Calculated properties

α-quartz BeF2 | DFT-PBEsol (remark: doubtful: it includes the strain energy of another functional's geometry) | formation energy -3.26 eV per atom [expt.: formation enthalpy -1026.8 kJ/mol (quartz type, 298 K)]
trigonal Ta4Pb4C5Ge3 (P3m1) | DFT (LDA) (remark: doubtful: it includes the strain energy of another functional's geometry) | formation energy 0.86 eV per atom
zinc blende CdTe | PBE+D3(BJ) | formation energy -0.35 eV per atom [expt.: formation enthalpy -92.5 kJ/mol (single crystal, 298 K)]
trigonal Ge2PbC3 (P3m1) | DFT-r2SCAN | formation energy 0.90 eV per atom